| compound | case | functional | remark | oxygen-17 quadrupolar coupling C_Q [MHz] |
|---|---|---|---|---|
| melt-quenched amorphous InGaZnO<sub>4</sub> (quench rate 3 K/ps) | O atom (bonded to 3 In at 2.04 to 2.59 Å), defect-free, melt-quenched sample 1 | HSE06 on r2SCAN geometries | such values missed their lab check; a learned potential made the glass | 5.56 |